Calculated properties

## three-coordinated O vacancy next to the Y dopant in the HfO2 layer of a HfO2 (4 nm)/SiO2 (3.3 nm) stack
VASP (PBEsol, Makov-Payne) results
binding energy E_b: 0.765 eV
memory window: 3.81 V
log10 of the retention time in seconds: 6.53
log₁₀ of the erasing time in s: -1.68